Simulation summary

Compound; Space group; Case; Theory; Remark; Result
Eu1 Se1 Sr1 Te1; R3m, No. 160; uniaxially strained by -4.5% along [0001], zero transverse strain; DFT-PBE; doubtful; "electronic density of states near the Fermi level (within about 0.2 eV) 0.491 states/eV per atom; spin polarization near the Fermi level 84.06 %"
Mo3 W4; Fmm2, No. 42; ε_biax = -1.5% in the (001) plane, all other strains zero; DFT-PBE; -; electronic density of states near the Fermi level (within about 0.2 eV) 0.529 states/eV per atom